First-principles data

Task: estimate the rev-vdW-DF2 result for the reaction Ti(N(CH3)2)CpN* → Ti(N(CH3)2)(Cp)* + N* on N/Ti-terminated TiN(100).
Answer: TS Ti···N distance (bond cleavage) 3.06 angstrom, transition-state imaginary-mode wavenumber with immobile slab atoms, sign dropped 119 cm-1, Bader charge on the adsorbate in the transition state (net) -0.56 e and zero-point vibrational energy correction to the forward reaction barrier -0.05 eV